[optB88-vdW] Ag2Cu3In(010) (space group Cm), 7.6 Å thick film: work function Φ = 4.19 eV